Simulation summary

HSE06 gives HfO2:C (Pca2₁, C on 3.12% of cation sites) (at zero stress, single quasirandom Hf31CO64 supercell without domain walls, tensor axes: 1 long axis, 3 along P (P = 0 in fluorite)) (remark: not checked against measurements) an elastic constant C11 of 357 GPa, an elastic constant C22 of 396 GPa, an elastic constant C33 of 401 GPa, an elastic constant C23 of 128 GPa, an elastic constant C13 of 104 GPa and an elastic constant C12 of 132 GPa.
HSE06 on r2SCAN geometries gives a Zn atom (bonded to 4 O; 3.50 Å from the defect) at an O vacancy (charge +2; the missing O was bonded to 3 In and 1 Zn; nearest metals In at 2.1 Å, Zn at 2.2 Å, In at 2.4 Å, In at 2.9 Å and Ga at 3.0 Å) in InGaZnO4 (amorphous) (remark: such values missed their lab check; a learned potential made the glass) a quadrupole coupling C_Q of ⁶⁷Zn of 12.4 MHz.
r2SCAN gives an In atom (neighbours O at 2.16, 2.19, 2.21, 2.21, 2.25 and 2.31 Å; nearest metal Zn at 3.04 Å; 4.95 Å from the defect) at an O vacancy holding one H (charge 0; as H on metal; the missing O was bonded to 1 In and 3 Zn; nearest metals Zn at 1.7 Å, In at 1.9 Å, Zn at 2.1 Å, Zn at 2.6 Å and Zn at 3.5 Å) in amorphous indium gallium zinc oxide with an atomic ratio of In:Ga:Zn = 1:1:2 (remark: not checked against measurements; a learned potential made the glass; it may ionize in a larger cell; this method's Ga and In couplings were 30 to 70% too small in two measured radicals; the isotropic part lacks core polarization; this form is never the stable one in HSE06) an isotropic ¹¹⁵In hyperfine coupling of 176 MHz, a principal ¹¹⁵In hyperfine value (smallest in size) of 174 MHz, a principal ¹¹⁵In hyperfine value (middle in size) of 174 MHz and a principal ¹¹⁵In hyperfine value (largest in size) of 182 MHz.
HSE06 + one-dimensional multiphonon theory predicts that v_O in cubic yttria (N↑ − N↓ equivalent to 0 μB at q = 0 and 1 μB at q = -1) (remark: depends on where the coupling is taken; such values missed their lab check badly, and real capture can be far faster) has a direct multiphonon capture cross-section at 300 K (electron capture at charge 0) of 1.6e-18 cm², a direct multiphonon capture cross-section at 150 K (electron capture at charge 0) of 1.1e-18 cm², a direct multiphonon capture cross-section at 450 K (electron capture at charge 0) of 2.1e-18 cm², a direct multiphonon capture coefficient at 300 K (electron capture at charge 0) of 2.6e-11 cm³/s and an activation energy of the capture cross-section near 300 K (electron capture at charge 0) of 0.02 eV.
PBEsol predicts that randomly distributed substitutional P on Si sites in tungsten disilicide (WSi2) (space group I4/mmm) (3.2 defects per 100 lattice sites, i.e. 5% of the Si sublattice) has a typical distance from P to the nearest P of 5.14 Å, a typical distance from P to the nearest W of 2.56 Å, a typical distance from P to the nearest Si of 2.61 Å, a typical distance from W to the nearest W of 3.20 Å, a typical distance from W to the nearest Si of 2.60 Å and a typical distance from Si to the nearest Si of 2.59 Å.
r2SCAN+rVV10 predicts that charge-compensated Co-doped tetragonal ZrO2 (P42/nmc) with Co on 9.38% of cation sites and vacancies on 4.69% of O sites (fully relaxed, single Zr29Co3O61 SQS) has a volume per cation site of 33.11 Å³ and a net spin moment of the cell (from a start with parallel spins) of 9 μB.
ωB97X-D3(BJ) gives gaseous Pt(C2H5)(acac) (acac: acetylacetonate) (remark: a species has a lower, rearranged form) a dipole moment of 0.42 D.
harmonic transition-state theory on r2SCAN+rVV10//rev-vdW-DF2 gives the Cl-transfer step from adsorbed SiHCl to the W(110) surface, SiHCl* → SiH* + Cl* (remark: the same calculation in rev-vdW-DF2 missed its lab check on barriers) a log10 of the forward rate constant in s⁻¹ (200 °C) of 5.6, a log10 of the forward rate constant in s⁻¹ (300 °C) of 6.7, a log10 of the forward rate constant in s⁻¹ (400 °C) of 7.5 and a log10 of the backward rate constant in s⁻¹ (300 °C, per site at unit coverages) of -0.7.
RPBE + harmonic transition-state theory on rescaled r2SCAN geometries and vibrations gives one additional O atom incorporated in an amorphous Ta2N matrix (ensemble average over cells, tunneling effects ignored) (remark: not checked against measurements; the glass itself settled at a site, which makes this unsure; a most stable site has a host atom moved to another place, and a lower one may have been missed; for H in metallic glasses such barriers are mostly above the measured ones; a learned potential made the glass; may be off by several orders of magnitude) a log10 of the diffusivity in m²/s (25 °C) of -38.6, a log10 of the diffusivity in m²/s (100 °C) of -32.2 and a log10 of the diffusivity in m²/s (400 °C) of -20.9.
HSE06 predicts that the v_Al–F_O center in θ-aluminum oxide (most stable geometry for each charge state) (remark: not checked against measurements) has a transition level above valence band (0/-1) of 1.19 eV, a pressure coefficient of the transition level's height above the valence band (0/-1) of -12 meV/GPa and a pressure coefficient of the transition level's depth below the conduction band (0/-1) of 57 meV/GPa.
r2SCAN+rVV10 gives the reaction O(surface) + 1/2 S2(g) → S(surface) + 1/2 O2(g) on HfO2(-111) (monoclinic, initially bare) after O → S substitution at 1.5 nm⁻² (lateral cell area of 1.31 nm²) (remark: not checked against measurements) a mean reaction energy (from zero up to this coverage) of 1.27 eV.
rev-vdW-DF2 with spin-orbit coupling gives monolayer H-MoTe2 on a polar monolayer of α-In2Se3 (2×2 on √3×√3 cells, rotated by 30°, the polar layer strained to fit, the polar layer's dipole towards H-MoTe2, which lies on its fourfold side) (remark: not checked against measurements) a valence band maximum relative to the vacuum above (at K in the supercell's folded zone) of -4.961 eV, a share of the valence band maximum on layer 1 from the bottom of 0.00 %, a share of the valence band maximum on layer 2 from the bottom of 100 %, a conduction band minimum relative to the vacuum above (at Γ in the supercell's folded zone) of -4.337 eV, a share of the conduction band minimum on layer 1 from the bottom of 85 % and a share of the conduction band minimum on layer 2 from the bottom of 15 %.